Simulation summary

Crystal & Symmetry & System & Functional & Spacing of the Ge-Ge neighbours stretched most by the load at 12.5% strain in tension [angstrom] & Spacing of the Ge-Ge neighbours stretched most by the load at 15% strain in tension [angstrom] & Spacing of the Ge-Ge neighbours stretched most by the load at 17.5% strain in tension [angstrom] & Spacing of the Ge-Ge neighbours stretched most by the load at 20% strain in tension [angstrom] \\
\hline
germanium & Fd-3m & pulled along [100] under a steady isostatic pressure of 8 GPa, otherwise free to deform, stress and strain zeroed after pressurization & r2SCAN & 2.442 & 2.456 & 2.471 & 2.486 \\